Simulation summary

Crystal; Symmetry; Theory; Result
AlNaO4Pt; Imma; r2SCAN; "electron effective mass for density of states calculations 2.9 m_0; CB effective density of states at 300 K 1.2e+20 per cm³; energy difference between the first and second conduction bands 0.04 eV; hole mass 7.8 m_0; DOS effective mass m*_DOS (holes) 22 m_0; effective density of states in the valence band at 300 K 2.5e+21 per cm³"
La8RuSn2; C2/m; r2SCAN; "reflectance at a wavelength of 450 nm 54 %; reflectance at a wavelength of 550 nm 55 %; reflectance at a wavelength of 633 nm 56 %; reflectance at a wavelength of 650 nm 56 %"
Fe2MnAl; Immm; r2SCAN; ΔHf -0.11 eV per atom
Al4La3Pt2; C2/m; r2SCAN; "closest Pt–Al contact distance 2.50 Å; closest La–Pt contact distance 3.07 Å; closest La–Al contact distance 3.25 Å"